First-principles data

thallium cobalt fluoride Tl5CoF8 (space group R-3m, #166) / DFT (r2SCAN) / largest spin moment on one atom: 3.190 μB